Calculated properties

formula, system, theory, remark, result
N diffusion along the Σ3 (112)[1-10] symmetric tilt grain boundary in bcc Ta, -, PBEsol, the same calculation in r2SCAN missed its lab check, migration barrier of the interstitial N (along [1-10]) 2.06 eV; migration barrier of the interstitial N (along [11-1]) 2.04 eV
N diffusion along the coincidence interface of Mo(001) with TiN(001), "matched at 8:9 surface cells, rotated by 45°, TiN strained by -0.7% and -0.7%", r2SCAN, this method missed its lab check; an idealized interface, migration barrier of the interstitial N (along [010]) 1.28 eV; migration barrier of the interstitial N (along [-100]) 1.28 eV